m-ZrO2 (-101) slab in vacuum (P21/c, 8 cation layers), 1 O adsorbed as peroxide per 35 Å² cell on each surface by r²SCAN+rVV10 (remark: not checked against measurements; the k-mesh can miss a band edge) -> bulk-referenced EA on the higher-vacuum-level side of the slab 4.05 eV, electron affinity χ of the lower-E_vac face, referenced to the bulk conduction band minimum 2.92 eV
polar o-phase (Pca21) HfO2 (111) film with 5 layers of metal ions and vacuum on both sides, bulk P along [001], H2O surface density of 5 per 45 Å² on each of the two faces by one-shot HSE06 on r²SCAN+rVV10 orbitals and geometries (remark: not checked against measurements; some molecules are loosely bound and turn easily; sensitive to the arrangement of H; the k-mesh can miss a band edge) -> E_vac − E_CBM(bulk) at the positive polar face -0.35 eV, depth of the bulk conduction band minimum below the vacuum level of the negative polar face 2.86 eV
a free-standing (100) film of 4 cation layers cut from rock salt (Fm-3m) ZnO, bare by one-shot HSE06 on r²SCAN+rVV10 orbitals and geometries (remark: not checked against measurements; the k-mesh can miss a band edge) -> χ (bulk CBM, two-surface average) 3.52 eV
polar o-phase (Pca21) Hf0.5Zr0.5O2 (111) film with 5 layers of metal ions and vacuum on both sides, [001] polar axis, Hf and Zr on alternating atomic planes, coverage per 45 Å² of 2 OH⁻ (positive face) and 2 H⁺ (negative face) by r²SCAN+rVV10 (remark: not checked against measurements; it may have no barrier to the lower form; sensitive to the arrangement of H; only metastable; the k-mesh can miss a band edge) -> E_vac − E_CBM(bulk) at the positive polar face 1.21 eV, depth of the bulk conduction band minimum below the vacuum level of the negative polar face 0.93 eV
free-standing (100) nanosheet of β-Ga2O3 (C2/m) containing 6 layers of cations, indexed on a 12.2 × 3.0 × 5.8 Å cell, 2×1 cell, with 1 × (3 O replaced by 2 N) on each face per 35 Å² cell by r²SCAN+rVV10 (remark: not checked against measurements; the k-mesh can miss a band edge) -> χ (bulk CBM, two-surface average) 5.14 eV
free-standing (110) film of 7 cation layers cut from zinc blende (F-43m) AlN, Miller indices referred to a 4.4 × 4.4 × 4.4 Å cell, clean surface by HSE06 on r²SCAN+rVV10 geometries (remark: not checked against measurements; the k-mesh can miss a band edge) -> χ (bulk CBM, two-surface average) 2.38 eV
a free-standing (001) film of 10 cation layers cut from rutile (P42/mnm) TiO2, bare by one-shot HSE06 on r²SCAN+rVV10 orbitals and geometries (remark: not checked against measurements; one-shot gaps come out too wide in this compound; the k-mesh can miss a band edge) -> χ (bulk CBM, two-surface average) 2.83 eV
a free-standing (110) film of 3 cation layers cut from rutile (P42/mnm) SnO2, bare by one-shot HSE06 on r²SCAN+rVV10 orbitals and geometries (remark: not checked against measurements; a one-shot gap may be too wide; the k-mesh can miss a band edge) -> χ (bulk CBM, two-surface average) 6.19 eV
freestanding (100)-oriented cubic fluorite CeO2 (Fm-3m) film 2 cation layers thick, bare surfaces by HSE06 on r²SCAN+rVV10 geometries (remark: not checked against measurements; it may have no barrier to the lower form; only metastable; the k-mesh can miss a band edge) -> bulk-referenced EA on the higher-vacuum-level side of the slab 3.77 eV, electron affinity χ of the lower-E_vac face, referenced to the bulk conduction band minimum 3.72 eV
a free-standing (0001) film of 5 cation layers cut from α (corundum, R-3c) Al2O3, indexed on a 4.8 × 4.8 × 13.0 Å cell, bare by HSE06 on r²SCAN+rVV10 geometries (remark: not checked against measurements; the k-mesh can miss a band edge) -> χ (bulk CBM, two-surface average) -0.67 eV
isolated GaN(110) slab of 10 cation planes built from the B1 (Fm-3m) phase, bare surfaces by r²SCAN+rVV10 (remark: not checked against measurements; it may have no barrier to the lower form; only metastable; the k-mesh can miss a band edge) -> χ (bulk CBM, two-surface average) 4.16 eV